First-principles data

I1 Mg1 P1 Zn1, isolated sheet, +3% uniaxial strain in its plane, at right angles to a shortest lattice vector, other dimensions held by LDA => frequency of the lowest Γ-point optical mode (negative values denote imaginary frequencies) 26.84 cm-1